{"formula": "HfZr₂Pd", "sg": "P4/mmm", "case": "neutral palladium antisite on the zirconium site, 32-atom supercell, elemental reference states", "xc": "DFT (PBEsol)", "formation energy [eV]": -0.17}
{"formula": "BaGa₂Ge₂", "sg": "P3̄m1", "case": "(101̄1)-oriented surface, 10.0 Å thin film", "xc": "rev-vdW-DF2", "density of states within about 0.2 eV of the Fermi level [states/eV per atom]": 0.136}
{"formula": "wurtzite-derived Zn₃MoN₄", "case": "sulfur dopant on a nitrogen site (site 2 of 3), on 1 of 16 sublattice sites", "xc": "HISS", "computed gap between filled and empty levels [eV]": 1.981, "net spin moment of the cell [μB]": 1, "largest spin moment on one atom [μB]": 0.500}
{"formula": "Ni2MnGa", "sg": "I4/mmm", "xc": "DFT (PBEsol)", "volume [Å³/atom]": 11.6}
{"formula": "Mg₂In₉Ga", "sg": "P4/mmm", "case": "neutral indium-site vacancy (site 3 of 4), 24-atom supercell, elemental reference states", "xc": "optB88-vdW", "remark": "doubtful: it includes the strain energy of another functional's geometry", "formation energy [eV]": 0.14}
{"formula": "NiI₃", "sg": "P321", "xc": "DFT (PBEsol)", "density [g/cm³]": 6.183, "mean distance to the nearest neighbour [Å]": 2.614, "lattice constant a [Å]": 6.668, "lattice constant c [Å]": 9.195, "mean distance from Ni to its 6 nearest neighbours [Å]": 2.632}
{"formula": "Nb8Au", "sg": "I4/mmm", "case": "(101) surface, 12.7 Å film", "xc": "DFT (r2SCAN)", "work function [eV]": 3.62}
{"formula": "MoRh₃Zn₂", "sg": "P4/mmm", "xc": "DFT-LDA", "remark": "doubtful: it includes the strain energy of another functional's geometry", "formation energy [eV/atom]": -0.32}
{"formula": "Mg₃Pd₂In", "sg": "P4/mmm", "case": "(1 1 0)-oriented surface, 6.6 Å thin film", "xc": "DFT (PBEsol)", "surface energy [J/m2]": 1.05}
{"formula": "In₂Ga₂Al₃Sb₇", "sg": "P1", "case": "neutral antimony antisite on the aluminum site (site 2 of 3), 28-atom supercell, elemental reference states", "xc": "hybrid DFT (HSE06)", "remark": "doubtful: it includes the strain energy of another functional's geometry", "formation energy [eV]": 2.07}
{"formula": "MgSc₄Zr", "sg": "P4/mmm", "case": "niobium dopant on a scandium site (next to 8 Sc and 4 Zr), on 1 of 16 sublattice sites", "xc": "MS-B86bl", "remark": "doubtful: it includes the strain energy of another functional's geometry", "substitution energy [eV]": 0.40}
{"formula": "CsNaPH", "sg": "P3m1", "case": "(112̄0)-oriented surface, 10.2 Å thin film", "xc": "DFT (PBEsol)", "computed band gap [eV]": 0.86}